First-principles data

compound & space group & system & method & energy in BEEF-vdW above the mixture of its competing phases [meV per atom] \\
\hline
HoB$_{3}$ & Pmc2$_{1}$ & compare: mixture & BEEF-vdW against the same mixture relaxed again & 46 \\